cubic Ca1 Pt2 Y1 (space group Fm-3m), platinum-site gold, 1-in-16 replacement by MGGAC → density of states within about 0.4 eV of the Fermi energy 0.445 states/eV per atom